DFT results

## Ru(0001)-(2×2) with 0.25 ML of O in hcp sites, surface Ru atom (bonded to H and 9 Ru, and to Si of the adsorbate; 1.1 Å below the adsorbate-free surface's top heavy atom) beside reacted SiH2(NHtBu)2 (split into C8H20N2Si (on O and Ru) and 2 × H (on Ru)), coverage 0.57 per nm²
r2SCAN ΔSCF on r2SCAN+rVV10 geometries results
remark: its lab check passed, but had no case like this; other products may be lower
Ru 3d5/2 binding energy (referenced to the Fermi level, calibrated to one measured line): 279.67 eV
Ru 3d5/2 binding energy shift relative to the substrate peak: -0.32 eV
Ru 3d5/2 XPS shift due to initial-state effects, measured from the substrate's own peak: -0.45 eV
ΔBE_final(Ru 3d5/2) vs. substrate peak: 0.13 eV

## Pt(111) surface with a 1/4 ML (2×2) oxygen overlayer in fcc hollow sites, Ru atom (in C10H9Ru; bonded to 10 C, and to Pt of the surface) of the adsorbed product of the step RuCp2 → C10H9Ru* + H* (RuCp2 dissociates at a C-H bond of a ring), coverage 0.94 per nm²
RPBE ΔSCF on r2SCAN+rVV10 geometries results
remark: its lab check passed, but had no case like this; the program warned about the relaxation's electronic state; its calibration, in a metal, may not carry over; the product may have lower forms; less sure for a transition metal in a compound
Ru 3d5/2 binding energy (referenced to the Fermi level, calibrated to one measured line): 280.50 eV

## amorphous SiO2 with 4.1 OH per nm², Ru atom (bonded to 2 O of the surface) of the adsorbed product of the step O-H* + O-Ru(C5H5)* → (O)2Ru* + CpH (earlier: RuCp2 binds at O-H and loses Cp as CpH), coverage 0.69 per nm²
HSE06 ΔSCF on r2SCAN+rVV10 geometries results
remark: its lab check passed, but had no case like this; one small patch, and a learned potential made the glass; the surface is metastable, as it has a lower form; its calibration, in a metal, may not carry over; the product may have lower forms; less sure, as electrons probably drifted into a level that the hole pulls down; about the mean of a spin-split line; functionals disagree widely; less sure for a transition metal in a compound
Ru 3d5/2 binding energy (referenced to the vacuum level of the adsorbate-free surface, calibrated to one measured line): 289.69 eV

## amorphous Si3N4 with 4.3 NH2 and 4.3 NH per nm², Ru atom (in a molecule with no bond to the surface; bonded to 10 C) of intact adsorbed Ru(EtCp)2, coverage 0.86 per nm²
PBEsol ΔSCF on r2SCAN+rVV10 geometries results
remark: its lab check passed, but had no case like this; one small patch, and a learned potential made the glass; the surface is metastable, as it has a lower form; its calibration, in a metal, may not carry over; less sure for a transition metal in a compound
Ru 3d5/2 binding energy (referenced to the vacuum level of the adsorbate-free surface, calibrated to one measured line): 284.51 eV

## (-111) face of monoclinic-phase HfO₂ hydroxylated to 2.3 terminal and 2.3 bridging OH nm⁻² with 2.3 coadsorbed H₂O nm⁻², Ru atom (bonded to 4 O, and to 2 O of the surface) of intact adsorbed RuO4, coverage 0.76 per nm²
HSE06 ΔSCF on r2SCAN+rVV10 geometries results
remark: its lab check passed, but had no case like this; its calibration, in a metal, may not carry over; a bond of the surface opens; less sure, as electrons probably drifted into a level that the hole pulls down; functionals disagree widely; less sure for a transition metal in a compound
Ru 3d5/2 binding energy (referenced to the vacuum level of the adsorbate-free surface, calibrated to one measured line): 293.01 eV